First-principles data

Compound	Symmetry	Method	Remark	Result
Mg$_2$HgZn$_2$Te$_5$	I$\bar{4}$m2, No. 119	PET-MAD-S 1.6 (machine-learned potential)	-	arithmetic mean of the Voigt and Reuss shear moduli 16.71 GPa; polycrystalline Young's modulus (Hill) 44.05 GPa; elastic tensor component C$_{11}$ 66.97 GPa; elastic tensor component C$_{12}$ 19.55 GPa; elastic tensor component C$_{13}$ 33.28 GPa; elastic tensor component C$_{33}$ 56.54 GPa
Au$_3$Bi$_3$Te$_5$Se	Cm, No. 8	DFT (PBEsol)	doubtful: the cells may differ in a second way, such as a distortion that only some of them made, so their differences needn't come from the stated change	arithmetic mean of the Voigt and Reuss shear moduli 6.66 GPa; polycrystalline Young's modulus (Hill) 18.76 GPa